Computed values

r²SCAN predicts that Sc2ZrPd5 (Pbam, No. 55) has a formation energy per atom of -0.83 eV/atom. r²SCAN predicts that Pt2Cu5Au (I4/mmm, No. 139) has a formation energy per atom of -0.12 eV/atom. r²SCAN predicts that NaMoTeO6 (P-31c, No. 163) has a formation energy per atom of -1.62 eV/atom. r²SCAN gives K2ThTe3O12 (Pnma, No. 62) a formation energy per atom of -1.82 eV/atom.